First-principles data

CSi (#216), P_C at the (111) CTB, ortho-twin, in the +1 charge state by HSE06 on r²SCAN geometries (remark: not checked against measurements) -> segregation energy (on the site nearest the fault plane, negative if bound, from the side of the polar fault on which the guest's energy is lower) 0.047 eV, segregation energy (on the lowest site near the fault, negative if bound, from the side of the polar fault on which the guest's energy is lower) -0.034 eV